DFT results

Task: estimate the PBEsol on HSE06 geometries result for Ru on Al's site in wurtzite AlN (space group P63mc) (charge -1, spin 1, about C3v symmetry, nucleus: Ru with 4 N at 2.11 to 2.13 Å, part of the defect and with the most spin) (remark: not checked against measurements; the ground state is unsure).
Answer: e²Qq/h for ¹⁰¹Ru 164 MHz

Task: estimate the PBEsol on HSE06 geometries result for the $\mathrm{Ru_{Ti}}$ defect in antiferrodistortive strontium titanate (charge +2, spin 1, about C1 symmetry, nucleus: Ru with 6 O at 1.86 to 1.97 Å, part of the defect and with the most spin) (remark: not checked against measurements; some of the distortion may be the host's own).
Answer: e²Qq/h for ¹⁰¹Ru -69.8 MHz

Task: estimate the r²SCAN on HSE06 geometries result for the $\mathrm{Ru_{C}}$ defect in diamond (carbon) (charge -1, spin 1/2, about C3v symmetry, nucleus: Ru with 12 C at 1.81 to 2.58 Å, part of the defect and with the most spin) (remark: not checked against measurements).
Answer: e²Qq/h for ¹⁰¹Ru -288 MHz